Computed values

## Ca5Rh2 (C2/c), (001) surface, ending in Ca over Ca and CaRh and, on the other side, ending in Ca over CaRh
r2SCAN meta-GGA results
surface energy averaged over both terminations: 0.75 J/m2
mean tensile surface stress averaged over in-plane directions: 0.9 N/m

## Sn2Y2La2O (I4/mmm), (103) surface plane, YO termination above Sn and, on the other side, Sn termination above La
r2SCAN meta-GGA results
surface energy averaged over both terminations: 1.10 J/m2
mean tensile surface stress averaged over in-plane directions: 0.8 N/m